Compound  System  Method  Remark  Result
amorphous InGaZnO4  In atom (bonded to 5 O; 3.42 Å from the defect) at an O vacancy holding one H (charge -1; as H on metal; the missing O was bonded to 1 In, 1 Ga and 1 Zn; nearest metals In at 1.9 Å, Ga at 2.1 Å, Zn at 2.1 Å, Ga at 2.8 Å and Ga at 3.2 Å)  LAK on r²SCAN geometries  such values missed their lab check, which had only other elements; a learned potential made the glass; it may ionize in a larger cell; metals trap two of the electrons, and in HSE06 such forms are almost never as stable as charge +1; the sign means little, as η is near 1  C_Q (e²qQ/h) of ¹¹⁵In 114 MHz
amorphous InGaZnO_x (In/Ga/Zn molar ratio 3/1/2)  In atom (bonded to 5 O at 2.02 to 2.30 Å), undefected host, quenched structure no. 1  HSE06 on r²SCAN geometries  such values missed their lab check, which had only other elements; a learned potential made the glass  C_Q (e²qQ/h) of ¹¹⁵In -268 MHz
amorphous In-Ga-Zn oxide (In:Ga:Zn = 2:1:1)  In atom (bonded to 5 O at 2.08 to 2.17 Å), defect-free, quenched sample 2  r²SCAN  such values missed their lab check, which had only other elements; a learned potential made the glass; the sign means little, as η is near 1  C_Q (e²qQ/h) of ¹¹⁵In 139 MHz; η (EFG) 0.94
amorphous InGaZnO_x (In/Ga/Zn molar ratio 4/1/1)  In atom (with a share of the trapped electrons; neighbours O at 2.12, 2.25, 2.27 and 2.64 Å; nearest metal In at 3.19 Å; 2.48 Å from the defect) at interstitial H (charge -1; as a hydroxyl; nearest metals In at 2.5 Å, Zn at 2.6 Å, In at 2.7 Å, In at 2.7 Å and In at 3.0 Å)  HSE06 on r²SCAN geometries  such values missed their lab check, which had only other elements; a learned potential made the glass; it may ionize in a larger cell; metals trap two of the electrons, and in HSE06 such forms are almost never as stable as charge +1  C_Q (e²qQ/h) of ¹¹⁵In -351 MHz; η (EFG) 0.28
amorphous InGaZnO_x (In/Ga/Zn molar ratio 4/2/3)  In atom (bonded to 5 O at 2.02 to 2.61 Å), undefected host, quenched structure no. 2  r²SCAN  such values missed their lab check, which had only other elements; a learned potential made the glass  C_Q (e²qQ/h) of ¹¹⁵In 207 MHz; η (EFG) 0.70
amorphous In-Ga-Zn oxide (In:Ga:Zn = 10:1:1)  In atom (bonded to 5 O; 3.43 Å from the defect) at interstitial H (charge +1; as a hydroxyl; nearest metals In at 2.6 Å, In at 2.7 Å, In at 2.8 Å, Ga at 3.0 Å and In at 3.2 Å)  HSE06 on r²SCAN geometries  such values missed their lab check, which had only other elements; a learned potential made the glass; the sign means little, as η is near 1  C_Q (e²qQ/h) of ¹¹⁵In -201 MHz
amorphous In-Ga oxide (In:Ga = 1:1)  In atom (bonded to 7 O; to 6 O without the defect; 2.53 Å from the defect) at interstitial H (charge -1; as a hydroxyl; nearest metals Ga at 2.5 Å, Ga at 2.5 Å, Ga at 2.5 Å, In at 2.5 Å and Ga at 3.1 Å)  HSE06 on r²SCAN geometries  such values missed their lab check, which had only other elements; a learned potential made the glass; metals trap two of the electrons, and in HSE06 such forms are almost never as stable as charge +1; includes a lasting rearrangement of the glass  C_Q (e²qQ/h) of ¹¹⁵In 334 MHz
amorphous In-Zn oxide (In:Zn = 1:1)  In atom (bonded to 5 O; 2.07 Å from the defect) at an O vacancy (charge +2; the missing O was bonded to 4 In; nearest metals In at 2.1 Å, In at 2.3 Å, In at 2.6 Å, In at 2.7 Å and Zn at 3.0 Å)  r²SCAN  such values missed their lab check, which had only other elements; a learned potential made the glass; includes a lasting rearrangement of the glass  C_Q (e²qQ/h) of ¹¹⁵In -297 MHz; η (EFG) 0.66
amorphous InGaZnO_x (In/Ga/Zn molar ratio 2/2/1)  In atom (bonded to 6 O; 2.86 Å from the defect) at interstitial H (charge +1; as a hydroxyl; nearest metals In at 2.6 Å, In at 2.8 Å, In at 2.9 Å, In at 3.0 Å and Ga at 3.1 Å)  r²SCAN  such values missed their lab check, which had only other elements; a learned potential made the glass  C_Q (e²qQ/h) of ¹¹⁵In -238 MHz; η (EFG) 0.36
amorphous InGaZnO_x (In/Ga/Zn molar ratio 2/1/2)  In atom (bonded to 6 O; 2.77 Å from the defect) at interstitial H (charge +1; as a hydroxyl; nearest metals In at 2.6 Å, Zn at 2.7 Å, In at 2.7 Å, In at 2.7 Å and In at 2.8 Å)  LAK on r²SCAN geometries  such values missed their lab check, which had only other elements; a learned potential made the glass  C_Q (e²qQ/h) of ¹¹⁵In 190 MHz
amorphous InGaZnO_x (In/Ga/Zn molar ratio 5/1/3)  In atom (bonded to 5 O; 2.60 Å from the defect) at interstitial H (charge +1; as a hydroxyl; nearest metals In at 2.6 Å, Zn at 2.6 Å, In at 2.6 Å, In at 2.6 Å and In at 2.7 Å)  r²SCAN  such values missed their lab check, which had only other elements; a learned potential made the glass  C_Q (e²qQ/h) of ¹¹⁵In -180 MHz; η (EFG) 0.89
amorphous In2O3  In atom (bonded to 5 O; 3.16 Å from the defect) at an O vacancy holding two H (charge 0; as two H on metals; the missing O was bonded to 4 In; nearest metals In at 2.1 Å, In at 2.4 Å, In at 2.7 Å, In at 2.8 Å and In at 3.5 Å)  r²SCAN  such values missed their lab check, which had only other elements; a learned potential made the glass; includes a lasting rearrangement of the glass  C_Q (e²qQ/h) of ¹¹⁵In 254 MHz; η (EFG) 0.47
amorphous In-Ga-Zn oxide (In:Ga:Zn = 2:1:3)  In atom (bonded to 6 O; 3.59 Å from the defect) at an O vacancy (charge +2; the missing O was bonded to 1 In and 2 Zn; nearest metals Zn at 2.2 Å, Zn at 2.3 Å, In at 2.4 Å, Zn at 3.1 Å and In at 3.1 Å)  LAK on r²SCAN geometries  such values missed their lab check, which had only other elements; a learned potential made the glass  C_Q (e²qQ/h) of ¹¹⁵In 196 MHz
amorphous In-Ga-O with In:Ga = 3:1  In atom (bonded to 6 O; 3.92 Å from the defect) at an O vacancy holding one H (charge +1; as H on metal; the missing O was bonded to 1 In and 2 Ga; nearest metals Ga at 1.8 Å, Ga at 2.2 Å, In at 2.3 Å, In at 3.2 Å and Ga at 3.2 Å)  HSE06 on r²SCAN geometries  such values missed their lab check, which had only other elements; a learned potential made the glass; the sign means little, as η is near 1  C_Q (e²qQ/h) of ¹¹⁵In -188 MHz
amorphous In-Zn oxide (In:Zn = 2:1)  In atom (bonded to 5 O; 2.84 Å from the defect) at an O vacancy holding one H (charge +1; as H on metal; the missing O was bonded to 3 In; nearest metals In at 2.0 Å, In at 2.1 Å, In at 2.8 Å, In at 3.3 Å and In at 3.7 Å)  r²SCAN  such values missed their lab check, which had only other elements; a learned potential made the glass  C_Q (e²qQ/h) of ¹¹⁵In 307 MHz; η (EFG) 0.23
amorphous InGaZnO_x (In/Ga/Zn molar ratio 1/3/6)  In atom (bonded to 5 O; 3.62 Å from the defect) at an O vacancy holding one H (charge +1; as H on metal; the missing O was bonded to 2 In, 1 Ga and 1 Zn; nearest metals In at 1.8 Å, Zn at 2.2 Å, Ga at 2.2 Å, In at 2.5 Å and Zn at 3.4 Å)  LAK on r²SCAN geometries  such values missed their lab check, which had only other elements; a learned potential made the glass; includes a lasting rearrangement of the glass  C_Q (e²qQ/h) of ¹¹⁵In 261 MHz
amorphous InGaZnO_x (In/Ga/Zn molar ratio 3/1/1)  In atom (bonded to 6 O at 2.03 to 2.29 Å), undefected host, quenched structure no. 2  HSE06 on r²SCAN geometries  such values missed their lab check, which had only other elements; a learned potential made the glass  C_Q (e²qQ/h) of ¹¹⁵In 201 MHz